DFT (LDA) gives a Co substitutional on Al in Cu2Sb-type MnAlGe (doped with 25% cobalt) a density of electronic states g(E) within roughly 0.4 eV on either side of the Fermi level of 0.724 states/eV per atom, a near-E_F spin polarization of -24.10 %, a net spin magnetic moment per cell of 7.903 μB and a largest local magnetic moment (spin contribution) of 1.688 μB.